{"compound": "La3PdGa3Ge2(10-10)", "space_group": "P-62m, #189", "system": "18.8 Å thick film", "method": "HSE06", "work function Φ [eV]": 2.54}
{"compound": "Rh2Pd", "space_group": "I4/mmm", "system": "(100) surface, 8.1 Å film", "method": "r2SCAN+SOC", "work function Φ [eV]": 4.61}